Computed values

[PBE] Mg2SnSiN4 [I-4], +0.8% uniaxial strain along [001]: electron effective mass = 0.25 mₑ
[r2SCAN] GaIn₂BN₄ [Pm]: electron effective mass = 0.17 mₑ
[r2SCAN] indium aluminum oxide (InAl₃O₆) [Pm]: electron effective mass = 0.38 mₑ
[PBE] GeBi₂Te₄, freestanding sheet: electron effective mass = 0.10 mₑ